First-principles data

Task: estimate the rev-vdW-DF2//r²SCAN+rVV10 result for the reaction O-H* + Si(nPr)Cl3 → O-Si(nPr)Cl2* + HCl (Si(nPr)Cl3 = trichloro(propyl)silane) on amorphous HfO2 surface bearing 6.7 OH groups per nm² (1.19 nm² cell) (remark: r2SCAN+rVV10 missed its lab check on barriers; a higher saddle may lie on the way; includes a rearrangement of the surface; one patch of a glass that a learned potential made; other bonds change too; the saddle may be that of another motion).
Answer: activation barrier from the adsorbed state 0.36 eV

Task: estimate the RPBE//r²SCAN+rVV10 result for the reaction Ru(cymene)(chd) → Ru(cymene)* + chd (with further changes of bonds; Ru(cymene)(chd) = (1,3-cyclohexadiene)(p-cymene)ruthenium) on TiN(111) terminated by a full O overlayer where the next N plane would sit, with one H per three O (0.93 nm² cell) (remark: r2SCAN+rVV10 missed its lab check on barriers; crowded by its periodic images; other bonds change too).
Answer: activation barrier from the adsorbed state 2.03 eV and apparent activation energy relative to the separated reactants 2.39 eV